Simulation summary

We ran r2SCAN+rVV10 on the (100) surface of PbBiTeI3 [P-4m2] and found that its surface energy is 0.3 J/m2. When the (20-21) surface of MnFe6Ge2 [P-3m1] is calculated with r²SCAN, the surface energy is 2.0 J/m2. We ran r²SCAN on a tetragonal TlIn2S4(112) slab [I-4] and found that its surface energy is 0.1 J/m2. When the (10-11) surface of Ni3BeSi4 [R-3m] (no spin) is calculated with r²SCAN, the surface energy is 1.6 J/m2. We ran r2SCAN+rVV10 on the (011) surface plane of orthorhombic LiBF4 (lithium borofluoride) [Cmcm] and found that its surface energy is 0.3 J/m2. When the (10-12) surface of BeW3O7 [P63] is calculated with r²SCAN (remark: may be polar), the surface energy is 1.9 J/m2. When the (001) surface of Zn(OH)2·H2O [P1] is calculated with GGA-PBEsol, the surface energy is 0.3 J/m2. When the (100) surface of V6IrSi [Pm-3] is calculated with r²SCAN, the surface energy is 2.7 J/m2.